Simulation summary

Crystal, Space group, Method, Volume per atom [Å³/atom]
SrLaV2O6, Fm-3m, DFT (r2SCAN), 11.6